Calculated properties

Calculations on monoclinic C2H12Ga2N2 [P21/c, No. 14] (at 8 GPa) with r2SCAN+rVV10 yield a CBM effective mass of 1.15 m0.
With r2SCAN+D3(BJ), we obtain for orthorhombic C2N2O3 [Pnma, No. 62] a CBM effective mass of 1.84 m0.
With HSE06+D3(BJ), we obtain for triclinic C32H30O8S2 [P-1, No. 2] (at 1.5 GPa) (remark: doubtful: the cell isn't fully relaxed) a CBM effective mass of 3.76 m0.
With GLLB-SC, we obtain for rhombohedral Cs4CuRbSb2 [R-3m, No. 166] (+2% uniaxial strain along [1-100]) a CBM effective mass of 0.26 m0.
Calculations on NaLiTlPO4 [I-4] with DFT-PBEsol yield a CBM effective mass of 0.68 m0.
Calculations on triclinic BiSe2 [P-1, No. 2] (at 1 GPa) with r2SCAN+D3(BJ) yield a CBM effective mass of 0.16 m0.
With DFT-r2SCAN, we obtain for monoclinic O16SeSr2TeV4 [C2/m, No. 12] a CBM effective mass of 1.13 m0.
Calculations on triclinic C18H12N4 [P-1, No. 2] (+3% biaxial strain in the (001) plane) with non-SCC DFTB+LJ (tight binding) (remark: doubtful) yield a CBM effective mass of 6.49 m0.
As measured, unstrained CSi (alpha, wurtzite, P63mc) has an electron mass of 0.6 m_e (300 K). With EV93, we obtain for trigonal CSi [P3m1, No. 156] (+2% uniaxial strain along [1-100]) a CBM effective mass of 0.36 m0.
Calculations on triclinic C4H5BrAtN3 [P-1, No. 2] with optB86b-vdW (remark: doubtful) yield a CBM effective mass of 5.26 m0.
In the lab, unstrained GaN (zincblende, F-43m) shows an electron mass of 0.15 m_e. With DFT-r2SCAN, we obtain for zincblende GaN [F-43m, No. 216] (-1.6% uniaxial strain along [110]) a CBM effective mass of 0.17 m0.
With vdW-DF, we obtain for SnC2N2Se2 [P-1] (at 1 GPa) a CBM effective mass of 1.29 m0.
With DFT-r2SCAN, we obtain for monoclinic Ag2C2N2SSe [Pm, No. 6] a CBM effective mass of 0.52 m0.
With SCAN, we obtain for hexagonal AsKSn [P63mc, No. 186] (-1% biaxial strain in the (10-10) plane) a CBM effective mass of 0.10 m0.
With DFT-PBEsol, we obtain for cubic Br6Cs2NaSb [Fm-3m, No. 225] a CBM effective mass of 0.40 m0.
With rVV10, we obtain for CF4 phase II a CBM effective mass of 0.67 m0.
Calculations on CO2-I (-1.5% uniaxial strain along [110]) with r2SCAN+rVV10 yield a CBM effective mass of 0.71 m0.
With DFT-PBEsol, we obtain for triclinic Cd2MgO5Zn2 [P1, No. 1] (-3% biaxial strain in the (001) plane) (remark: doubtful: it relaxed to a cell whose proportions differ from the given one's by over 8%) a CBM effective mass of 0.11 m0.
Calculations on tetragonal CaIn2Te4 [I422, No. 97] (-4.5% biaxial strain in the (001) plane) with revTPSS yield a CBM effective mass of 0.28 m0.
Calculations on orthorhombic Cs2SiZn [Cmcm, No. 63] (-3% biaxial strain in the (001) plane, other dimensions held) with PBEsol+D3(BJ) yield a CBM effective mass of 0.40 m0.
Calculations on cubic BaFeO6ScSr [F-43m, No. 216] with TASK (remark: not the ground state; doubtful) yield a CBM effective mass of 0.54 m0.
With DFT-PBEsol, we obtain for monoclinic C3H9Br2IO [C2/c, No. 15] (remark: doubtful: the k-points may have missed a band edge, or a crossing of bands) a CBM effective mass of 1.57 m0.
With AM05, we obtain for orthorhombic InO4Ta [Cmcm, No. 63] (-0.8% biaxial strain in the (001) plane) a CBM effective mass of 0.61 m0.
With DFT-HSE06, we obtain for Cd4SSe2Te [I-42m] a CBM effective mass of 0.12 m0.